tetragonal MgGa2SiN4 (space group No. 121); HSE06; calculated smallest direct gap 4.37 eV; calculated SOC-corrected band gap 4.19 eV
monoclinic NaSrCaGeN3 (space group No. 12); r2SCANh; volume 14.9 Å^3/atom
rhombohedral Ti2BS (space group No. 166); PBEsol; shear modulus G 112 GPa; elastic modulus 272 GPa
ThB4 (space group P4/mbm), spin-orbit: if heavy; the Boltzmann equation for a metal (on r2SCAN's electron-phonon coupling, with PBEsol's spin-orbit correction); phonon-limited electrical resistivity at 300 K (r2SCAN, including any spin-orbit correction) 10.17 uOhm cm; lowest principal value of ρe-ph at 300 K from r2SCAN with any correction for spin-orbit interaction 6.55 uOhm cm; resistivity along the most resistive direction divided by that along the least resistive (r²SCAN, any spin-orbit correction included) 2.15; electron λ_mfp (300 K, r2SCAN, any SOC correction applied) 15.7 nm; electron Drude lifetime τD at T = 300 K from r2SCAN, with spin–orbit correction if any 20.3 fs; r2SCAN resistivity of a square wire of width 8 nm at 300 K, including any spin-orbit correction 15.0 uOhm cm
Zn5(NO3)2(OH)8·2H2O (space group C2/m), (010) surface; r2SCAN+rVV10; surface energy γ 0.45 J/m2
hexagonal Cu6ZnGe2 (space group No. 189); r2SCAN; imaginary part of the interband dielectric function averaged over 800–2500 nm 52.2; average C_abs/V of a small sphere in water (λ = 700–1350 nm) 3.6 μm² per μm³; average C_abs/V of a small sphere in water (λ = 400–700 nm) 14.9 μm² per μm³
cubic In3Sn (space group No. 221); G0W0 from r2SCAN; excited-electron lifetime at 2 eV from one-shot GW 10.6 fs; hot-electron inelastic mean free path at 2 eV calculated with G0W0 15.2 nm; hot-electron inelastic mean free path at 5 eV calculated with G0W0 2.9 nm; τh at 2 eV (G₀W₀) 10.9 fs; hole λ_inel (2 eV, G₀W₀) 13.0 nm
CuBSeS (space group Cc); r2SCAN; shear modulus G 61 GPa; elastic modulus 154 GPa